First-principles data

Compound, Space group, Case, Theory, Remark, Maximum zone-center phonon frequency (no LO-TO splitting) [cm⁻¹]
CScSnZr, "P6₃mc, #186", -, MACE-MPA-0 (machine-learned potential), without LO-TO splitting, 443
C₃Si₂Zr, "Imm2, #44", uniaxial strain ε = +1.5% along [010], HSE06, without LO-TO splitting, 812